At the r2SCAN+rVV10 level, C20H12Cl2HgN2 (space group P2/c, monoclinic) shows a closest H–C contact distance of 1.08 Å, a nearest-neighbour spacing d(C–C) of 1.21 Å, a closest N–C contact distance of 1.34 Å and a closest Hg–Cl contact distance of 2.39 Å. At the DFT-r2SCAN level, Ba2Pt3ZnSi4 (space group P-4m2, tetragonal) shows a closest Pt–Si contact distance of 2.49 Å, a closest Zn–Si contact distance of 2.56 Å and a closest Ba–Si contact distance of 3.35 Å. At the DFT-r2SCAN level, LiAgGeF6 (space group P-31c) shows a closest Ge–F contact distance of 1.81 Å, a closest Li–F contact distance of 2.01 Å and a closest Ag–F contact distance of 2.46 Å. At the DFT-r2SCAN level, Nd2HfS5 (space group Pnma, orthorhombic) shows a closest Hf–S contact distance of 2.54 Å and a closest Nd–S contact distance of 2.90 Å. According to DFT-r2SCAN, Y5Ir (space group C2/m, monoclinic) has a closest Y–Ir contact distance of 2.85 Å and a nearest-neighbour spacing d(Y–Y) of 3.32 Å. At the DFT-r2SCAN level, Sr3Ca4Sn3N2 (space group Cmmm, orthorhombic) shows a closest Sr–N contact distance of 2.43 Å, a closest Ca–N contact distance of 2.44 Å, a nearest-neighbour spacing d(Sn–Sn) of 3.19 Å and a closest Ca–Sn contact distance of 3.40 Å. At the r2SCAN+rVV10 level, NaTl3In2Br6 (space group C2/m, monoclinic) shows a closest Na–Br contact distance of 2.95 Å, a closest Tl–Br contact distance of 3.20 Å and a closest In–Br contact distance of 3.22 Å. At the DFT-r2SCAN level, K2Nb3O5Cl7 (space group C2/c, monoclinic) shows a closest Nb–O contact distance of 1.78 Å, a closest Nb–Cl contact distance of 2.40 Å and a closest K–Cl contact distance of 3.21 Å. According to DFT-r2SCAN, VCr2Pd8 (space group C2/m, monoclinic) has a closest Cr–Pd contact distance of 2.67 Å, a closest V–Pd contact distance of 2.68 Å and a nearest-neighbour spacing d(Pd–Pd) of 2.72 Å. According to DFT-r2SCAN, Sr4ZrTi3O12 (space group Pmmm) has a closest Ti–O contact distance of 1.93 Å, a closest Zr–O contact distance of 1.99 Å and a closest Sr–O contact distance of 2.68 Å. At the r2SCAN+rVV10 level, C18H15F4IrNO (space group P-1, triclinic) shows a closest H–C contact distance of 1.09 Å, a closest C–O contact distance of 1.16 Å, a closest N–C contact distance of 1.16 Å, a closest C–F contact distance of 1.33 Å, a nearest-neighbour spacing d(C–C) of 1.38 Å and a closest Ir–C contact distance of 1.83 Å. According to r2SCAN+rVV10, AlAsSe3 (space group C2/m, monoclinic) has a closest As–Se contact distance of 2.42 Å and a closest Al–Se contact distance of 2.43 Å. According to DFT-r2SCAN, ScHfPd4 (space group C2/m, monoclinic) has a closest Hf–Pd contact distance of 2.77 Å and a closest Sc–Pd contact distance of 2.79 Å. At the DFT-r2SCAN level, Sc4NiIr3 (space group I4/mmm, tetragonal) shows a closest Sc–Ir contact distance of 2.76 Å and a closest Sc–Ni contact distance of 2.76 Å. According to DFT-r2SCAN, La3AgAl (space group C2/m, monoclinic) has a nearest-neighbour spacing d(Al–Al) of 2.73 Å, a closest La–Ag contact distance of 3.11 Å and a closest La–Al contact distance of 3.12 Å. At the r2SCAN+U level, TlMn3(CO3)4 (space group R32) shows a closest C–O contact distance of 1.28 Å, a closest Mn–O contact distance of 2.11 Å and a closest Tl–O contact distance of 2.53 Å. According to r2SCAN+rVV10, Y6Ge2As3Te (space group C2/m, monoclinic) has a closest Y–As contact distance of 2.83 Å, a closest Y–Ge contact distance of 2.92 Å and a closest Y–Te contact distance of 3.05 Å. According to DFT-r2SCAN, LaY4Al2 (space group R-3m, rhombohedral) has a closest Y–Al contact distance of 2.98 Å and a closest La–Al contact distance of 3.36 Å. At the r2SCAN+rVV10 level, EuPSe3 (space group P21/c, monoclinic) shows a closest P–Se contact distance of 2.19 Å and a closest Eu–Se contact distance of 3.11 Å. At the DFT-r2SCAN level, Zr2Ir12Si7 (space group P-3) shows a closest Ir–Si contact distance of 2.32 Å and a closest Zr–Si contact distance of 3.01 Å. At the DFT-r2SCAN level, Ba2CdAmO6 (space group Fm-3m, cubic) shows a closest Am–O contact distance of 2.05 Å, a closest Cd–O contact distance of 2.24 Å and a closest Ba–O contact distance of 3.03 Å. At the DFT-r2SCAN level, Sr2PdAu3Ge4 (space group P-4m2, tetragonal) shows a closest Au–Ge contact distance of 2.56 Å, a closest Pd–Ge contact distance of 2.58 Å and a closest Sr–Au contact distance of 3.42 Å. According to DFT-r2SCAN, Rb2OsF8 (space group Imm2, orthorhombic) has a closest Os–F contact distance of 1.92 Å and a closest Rb–F contact distance of 2.71 Å. At the r2SCAN+rVV10 level, C6H4B2Cl6N2Se (space group C2/c, monoclinic) shows a closest C–H contact distance of 1.08 Å, a closest C–N contact distance of 1.34 Å, a closest B–N contact distance of 1.56 Å, a closest N–Se contact distance of 1.81 Å and a closest B–Cl contact distance of 1.83 Å.